Computed values

KLi2P (space group #166) was studied in LMBJ, where its calculated smallest direct gap equals 1.940 eV. Within HSE06 hybrid DFT, Pb3Hf2SnO9 (space group #156) is found to have a calculated smallest direct gap of 4.206 eV. BeHg4Se5 (space group #82) was studied in r2SCANh, where its calculated smallest direct gap equals 0.618 eV. When SrO (NaCl type, Fm-3m) at ambient pressure is measured, the smallest direct gap is 5.79 eV (single crystal, 2 K, direct gap at X point). Within GW (G₀W₀@LDA), rocksalt strontium monoxide (space group #225) (pressure: 12 GPa) is found to have a calculated smallest direct gap of 5.295 eV. Within HSE06 hybrid DFT, YAgSn2S4 (space group #10) (uniaxial strain ∥ [001]: +2%, transverse dimensions constant) is found to have a calculated smallest direct gap of 1.430 eV. Within HSE06 hybrid DFT, CaTlO6Br (space group #149) is found to have a calculated smallest direct gap of 2.579 eV. Within r2SCAN meta-GGA, LiCd2GaTe4 (space group #121) (pressure: 3 GPa) is found to have a calculated smallest direct gap of 1.988 eV. chalcopyrite zinc tin nitride was studied in r2SCAN+D3(BJ)-ATM, where its calculated smallest direct gap equals 0.422 eV. Within HSE06 hybrid DFT, Li2CdSnBr6 (space group #146) (under biaxial strain of +1.5% in the (10-10) plane, other dimensions fixed) is found to have a calculated smallest direct gap of 3.478 eV, an energy relative to the unstrained cell of 2.024 meV/atom and a mean in-plane stress, positive in tension of 0.746 GPa. RbNaTa2O6 (space group #225) (constrained to the KNaTa2O6 lattice) was studied in r2SCAN meta-GGA, where its calculated smallest direct gap equals 2.651 eV. Within HSE06 hybrid DFT, Al3AsSb2 (space group #44) (pressure: 3 GPa) is found to have a calculated smallest direct gap of 1.692 eV. LuBiO4 (space group #15) was studied in HSE06 hybrid DFT, where its calculated smallest direct gap equals 2.109 eV. cesium metaniobate (CsNbO3) (space group #99) was studied in HSE06 hybrid DFT, where its calculated smallest direct gap equals 3.986 eV. Ga4Al4TeSe7 (space group #156) was studied in DD-RSH-CAM+SOC, where its calculated smallest direct gap equals 1.873 eV. MgMoN2 (space group P63/mmc) (+3% biaxial strain in the (10-10) plane) was studied in DD-r2SCANH, where its calculated smallest direct gap equals 2.112 eV. GaAl2P2Sb (space group #119) (under biaxial strain of +3% in the (001) plane, other dimensions fixed) was studied in HSE06 hybrid DFT, where its calculated smallest direct gap equals 1.788 eV.